Simulation summary

| Formula | Symmetry | Functional | Theoretical density [g/cm³] | Mean NN distance [Å] | Cell length a [Å] | Lattice parameter b [Å] | c lattice constant [Å] | β angle of the conventional unit cell [°] |
|---|---|---|---|---|---|---|---|---|
| titanium molybdenum cobalt silicide (TiMoCo₂Si₂) | P2₁/m | PBE | 6.879 | 2.370 | 6.085 | 3.644 | 6.921 | 90.66 |